wurtzite aluminum phosphide(101̄0) slab [No. 186], d_slab = 6.7 Å; DFT-PBEsol; electron affinity (EA): 4.03 eV
SnSiO₄(010) slab [No. 65], d_slab = 15.9 Å; PBE0@PBE; electron affinity (EA): 4.57 eV
tetragonal scheelite BiVO4 [I41/a], (001) surface, 11.6 Å film; DFT (r2SCAN); electron affinity (EA): 5.12 eV
antifluorite Li2Se [Fm-3m], (110) surface, 12.8 Å film; DFT (r2SCAN); electron affinity (EA): 1.79 eV
Sn2S3Se [Cm], sheet, 2 layers; r²SCAN+D3(BJ) (remark: doubtful); electron affinity (EA): 5.10 eV
C [Fd-3m], (110) surface, 15.1 Å film, hydrogen-capped; revPBE+D3(BJ); electron affinity (EA): 0.95 eV
tantalum disulfide, V_S⁰ in a sheet, with +4% equibiaxial in-plane strain applied to a 36-atom cell; hybrid DFT (HSE06) (remark: doubtful: the k-mesh, or the interpolation on it, may be too coarse); electron affinity (EA): 5.63 eV
stannous fluoride(111) slab [No. 225], d_slab = 16.7 Å; LAK; electron affinity (EA): 2.31 eV
Ga₂AlAs₃(010) slab [No. 44], d_slab = 12.2 Å; revTPSS; electron affinity (EA): 4.17 eV
2H-SnS2 [P-3m1], sheet, 1 layer; PBEsol+D3(BJ); electron affinity (EA): 5.26 eV; vs measured: SnS2 (P-3m1): electron affinity 4.16 eV (single crystal, 300 K, slight surface contamination, possible band bending, XPS and IPES)
BN, neutral B vacancy in a sheet, 32-atom cell; DFT-PBE; electron affinity (EA): 5.77 eV
chromium thiophosphate [No. 12], ultrathin sheet, number of layers: 1; DFT (LDA); electron affinity (EA): 5.05 eV
Sb₄Se₃Te₃ [No. 6], ultrathin sheet, number of layers: 1; PBE+D3(BJ) (remark: doubtful); electron affinity (EA): 4.17 eV
InAlSb₂(112̄0) slab [No. 160], d_slab = 4.5 Å; DFT (r2SCAN); electron affinity (EA): 3.67 eV
TiTaO₄(110) slab [No. 109], d_slab = 9.5 Å; PW91; electron affinity (EA): 4.53 eV
magnesium selenide, (112̄0)-oriented film, about 8 Å thick, with tellurium in place of the outermost selenium; DFT-PBEsol; electron affinity (EA): 3.41 eV